Calculations on gaseous Al(nPr)Cl (name: chloro(propyl)aluminium) with ωB97M-V//ωB97X-D3(BJ) (remark: not checked against measurements) yield a vertical ionization energy of 7.43 eV, a vertical electron affinity of 1.13 eV, an adiabatic electron affinity of 1.59 eV and an anion vertical detachment energy of 1.90 eV.
With PBE0-D3(BJ)//ωB97X-D3(BJ), we obtain for gaseous MoH(CO) (name: carbonylhydridomolybdenum) (remark: not checked against measurements) a vertical ionization energy of 8.04 eV, an adiabatic ionization energy of 7.11 eV and a vertical electron affinity of 0.80 eV.
With CCSD(T)//ωB97X-D3(BJ), we obtain for gaseous GeEt3 (name: triethylgermanium) (remark: not checked against measurements) a vertical ionization energy of 7.06 eV, an adiabatic ionization energy of 6.11 eV, a vertical electron affinity of 0.66 eV, an adiabatic electron affinity of 1.35 eV and an anion vertical detachment energy of 1.85 eV.
Calculations on gaseous WCp (name: (cyclopentadienyl)tungsten) with PBE0-D3(BJ)//ωB97X-D3(BJ) (remark: not checked against measurements; a ground state's spin is unsure; a structure keeps a stray imaginary mode) yield a vertical ionization energy of 6.18 eV, a vertical electron affinity of 0.64 eV and an adiabatic electron affinity of 0.68 eV.
Calculations on gaseous Cu(acac)(NH3) (name: (acetylacetonato)(ammine)copper) with ωB97M-V//ωB97X-D3(BJ) (remark: not checked against measurements; the double hybrid and the other functionals disagree) yield a vertical ionization energy of 7.03 eV and an adiabatic ionization energy of 6.58 eV.
Calculations on gaseous IrH(PF3)3 (name: hydridotris(trifluorophosphine)iridium) with ωB97M-V//ωB97X-D3(BJ) (remark: not checked against measurements) yield a vertical ionization energy of 8.87 eV, an adiabatic ionization energy of 8.25 eV, a vertical electron affinity of 1.22 eV, an adiabatic electron affinity of 2.15 eV and an anion vertical detachment energy of 3.22 eV.
With B2GP-PLYP-D3(BJ)//ωB97X-D3(BJ), we obtain for gaseous SeMe(CF3) (name: methyl(trifluoromethyl)selenium) a vertical ionization energy of 9.44 eV.
Calculations on gaseous Rh(acac)(chd) (name: (acetylacetonato)(1,3-cyclohexadiene)rhodium) with ωB97M-V//ωB97X-D3(BJ) (remark: not checked against measurements) yield a vertical ionization energy of 7.26 eV, an adiabatic ionization energy of 6.96 eV, an adiabatic electron affinity of 0.17 eV and an anion vertical detachment energy of 0.84 eV.
With ωB97M-V//ωB97X-D3(BJ), we obtain for gaseous VO2 (name: vanadium dioxide) (remark: not checked against measurements; unsure, as CCSD(T) disagrees; the double hybrid and the other functionals disagree) a vertical ionization energy of 9.25 eV.
With PBE0-D3(BJ)//ωB97X-D3(BJ), we obtain for gaseous XeF (name: xenon monofluoride) (remark: not checked against measurements) a vertical ionization energy of 11.92 eV, an adiabatic ionization energy of 10.65 eV, a vertical electron affinity of 2.77 eV, an adiabatic electron affinity (the anion is in loosely held pieces) of 3.13 eV and an anion vertical detachment energy (the anion is in loosely held pieces) of 3.35 eV.
With PBE0-D3(BJ)//ωB97X-D3(BJ), we obtain for gaseous GeF2Br2 (name: dibromodifluorogermane) a vertical ionization energy of 11.26 eV.
Calculations on gaseous MoO2Cl2(OMe2) (name: dichloro(dimethyl ether)dioxomolybdenum) with ωB97M-V//ωB97X-D3(BJ) (remark: not checked against measurements) yield a vertical ionization energy of 10.96 eV, an adiabatic ionization energy (the cation is in loosely held pieces) of 9.79 eV, a vertical electron affinity of 1.48 eV, an adiabatic electron affinity (the anion is in loosely held pieces) of 2.55 eV and an anion vertical detachment energy (the anion is in loosely held pieces) of 3.49 eV.
Calculations on gaseous Si(nPr)Cl (name: chloro(propyl)silicon) with PBE0-D3(BJ)//ωB97X-D3(BJ) (remark: not checked against measurements) yield a vertical ionization energy of 8.46 eV, an adiabatic ionization energy of 7.95 eV, a vertical electron affinity of 0.77 eV and an anion vertical detachment energy of 1.19 eV.
With r²SCAN-D4//ωB97X-D3(BJ), we obtain for gaseous GaFBr2 (name: dibromofluorogallium) (remark: this method's mean absolute error is over its lab check's limit) a vertical ionization energy of 10.79 eV.
Calculations on gaseous SeF2 (name: selenium difluoride) with CCSD(T)//ωB97X-D3(BJ) (remark: not checked against measurements) yield a vertical ionization energy of 10.03 eV, an adiabatic ionization energy of 9.87 eV, a vertical electron affinity of 0.16 eV and an anion vertical detachment energy of 3.29 eV.
Calculations on gaseous SiH2Cl (name: chlorosilyl radical) with B2GP-PLYP-D3(BJ)//ωB97X-D3(BJ) (remark: not checked against measurements) yield a vertical ionization energy of 8.80 eV, a vertical electron affinity of 1.02 eV and an anion vertical detachment energy of 2.40 eV.
With CCSD(T)//ωB97X-D3(BJ), we obtain for gaseous Mo(OH)2 (name: dihydroxomolybdenum) (remark: not checked against measurements) a vertical ionization energy of 7.98 eV, an adiabatic ionization energy of 7.02 eV, a vertical electron affinity of 0.70 eV, an adiabatic electron affinity of 0.87 eV and an anion vertical detachment energy of 0.92 eV.
With ωB97M-V//ωB97X-D3(BJ), we obtain for gaseous TaCl (name: tantalum monochloride) (remark: not checked against measurements; includes a large, rough spin-orbit shift; a ground state's spin is unsure) a vertical ionization energy of 7.68 eV and an adiabatic ionization energy of 7.61 eV.
With CCSD(T)//ωB97X-D3(BJ), we obtain for gaseous Ti(NEtMe) (name: (ethylmethylamido)titanium) (remark: not checked against measurements; a ground state's spin is unsure) a vertical ionization energy of 5.96 eV, an adiabatic ionization energy (the cation is rearranged) of 5.61 eV, a vertical electron affinity of 0.73 eV and an adiabatic electron affinity of 0.85 eV.
Calculations on gaseous AlH3(C2H4) (name: (ethylene)trihydridoaluminium) with r²SCAN-D4//ωB97X-D3(BJ) (remark: not checked against measurements) yield a vertical ionization energy of 10.06 eV, an adiabatic ionization energy (the cation is rearranged) of 7.49 eV, an adiabatic electron affinity of 0.95 eV and an anion vertical detachment energy of 2.14 eV.
With r²SCAN-D4//ωB97X-D3(BJ), we obtain for gaseous WH2F2 (name: difluorodihydridotungsten) (remark: not checked against measurements; a ground state's spin is unsure) a vertical ionization energy of 8.74 eV, an adiabatic ionization energy of 8.22 eV, a vertical electron affinity of 0.61 eV, an adiabatic electron affinity of 0.87 eV and an anion vertical detachment energy of 1.87 eV.
Calculations on gaseous TaCl2(NH2) (name: amidodichlorotantalum) with B2GP-PLYP-D3(BJ)//ωB97X-D3(BJ) (remark: not checked against measurements; a ground state's spin is unsure) yield a vertical ionization energy of 7.37 eV, an adiabatic ionization energy of 6.85 eV, a vertical electron affinity of 0.84 eV, an adiabatic electron affinity of 0.91 eV and an anion vertical detachment energy of 1.13 eV.
Calculations on gaseous TiF4(thf) (name: tetrafluoro(tetrahydrofuran)titanium) with B2GP-PLYP-D3(BJ)//ωB97X-D3(BJ) (remark: not checked against measurements) yield a vertical ionization energy of 11.27 eV, an adiabatic ionization energy (the cation is in loosely held pieces) of 9.88 eV, a vertical electron affinity of 0.15 eV, an adiabatic electron affinity of 1.17 eV and an anion vertical detachment energy of 2.13 eV.
With r²SCAN-D4//ωB97X-D3(BJ), we obtain for gaseous BCl(NH2) (name: amidochloroboron) (remark: not checked against measurements) a vertical ionization energy of 8.49 eV, an adiabatic ionization energy of 6.97 eV, a vertical electron affinity of 0.06 eV, an adiabatic electron affinity of 0.44 eV and an anion vertical detachment energy of 1.02 eV.